Simulation summary

HSE12 run on intermetallic CoNi (Pmma), at 20 GPa finished: average DOS within approximately ±0.2 eV of the Fermi level = 0.353 states/eV per atom, spin polarization around the Fermi energy = -47.49 %, max. atomic spin moment ms = 2.138 μB [expt.: CoNi (Fm-3m) at ambient pressure: ordered moment 1.8 μB (for Co, neutron diffraction)]
B3LYP run on CdPb5Se3Te3 (P3m1), -4.5% biaxial strain in the (11-20) plane finished: calculated bandgap = 1.11 eV
r²SCAN run on cubic Laves phase Al2La finished: average DOS within approximately ±0.2 eV of the Fermi level = 0.582 states/eV per atom, isotropic shear modulus μ (Hill approximation) = 49.24 GPa, aggregate Young's modulus Y (VRH) = 119.8 GPa, C11 = 147.2 GPa, C12 = 32.15 GPa, C44 = 44.36 GPa [expt.: C11 144 GPa]
HSE06 run on NbWPtCu (Pmm2), at 4 GPa finished: atomic volume = 14.7 Å^3/atom
r²SCAN run on silver germanide Ag8Ge (I4/mmm), on the lattice of Pd8Ge finished: mean nearest-neighbour distance = 2.731 Å, mean Ag-site bond distance (CN = 12) = 2.758 Å
SevenNet-0 (machine-learned potential) run on Ti3Co3GeSi2 (P-6), +1.5% uniaxial strain along [0001] finished: atomic volume = 13.3 Å^3/atom
PBEsol run on intermetallic NiCo2Al3 (I4/mmm) finished: S-wave velocity of the polycrystalline material = 3.481 km s⁻¹, θD^el = 515.2 K
HSEsol+SOC run on sodium barium tantalum oxide NaBa4Ta3O12 (Im-3m), +1.5% shear strain between [110] and [001] (remark: doubtful: the result may have an error that comes from the set-up or the analysis) finished: harmonic mean of the directional hole effective masses = 0.939 m₀